Mg3ZnCd (space group Cm) by rev-vdW-DF2 (remark: doubtful: it includes the strain energy of another functional's geometry) => energy of mixing from Mg3Zn2 and Mg3Cd2 in the Immm structure 8.736 meV/atom